First-principles data

r2SCAN gives a Sb_Bi center in CoBiAsO5 in P-1 (sublattice concentration 1/4) a net spin moment of the cell of 12 μB and a largest spin moment on one atom of 2.631 μB.
WC gives a Mg_Fe center in iron trifluoride in I4_1/amd (sublattice concentration 1/8) (remark: doubtful: the moment doesn't fit the electron count, so bands are partly filled on this k-mesh) a net spin moment of the cell of 4.726 μB and a largest spin moment on one atom of 3.965 μB.
r2SCAN predicts that Cl substituting for Se (site 1 of 6) in Cs2ZnP2Se6 in P-1 (1 in 24) has a net spin moment of the cell of 1.002 μB and a largest spin moment on one atom of 0.200 μB.
PBEsol+D3(BJ) predicts that a neutral V_Cd center (next to 1 S and 3 Te) in Mg3Cd3S4Te2 in P3m1 (48-atom host supercell) (remark: doubtful) has a net spin moment of the cell of 0.222 μB and a largest spin moment on one atom of 0.032 μB.
r2SCAN gives a Sn_V center in magnesium cobalt vanadium oxide MgCo2V2O8 in C2/m (sublattice concentration 1/4) a net spin moment of the cell of 13 μB and a largest spin moment on one atom of 2.801 μB.
PBEsol gives a neutral V_Cl center in CsClF2 in Pnnm (32-atom host supercell) a net spin moment of the cell of 1 μB and a largest spin moment on one atom of 0.216 μB.
r2SCAN gives a neutral v_O center in V2OF4 in P-1 (28-atom host supercell) a net spin moment of the cell of 18 μB and a largest spin moment on one atom of 2.290 μB.
PBEsol gives a neutral V_P center (site 1 of 3) in ordered In0.5Al0.5BP2 in Pmm2 (32-atom host supercell) (remark: doubtful: the moment doesn't fit the electron count, so bands are partly filled on this k-mesh) a net spin moment of the cell of 0.751 μB and a largest spin moment on one atom of 0.093 μB.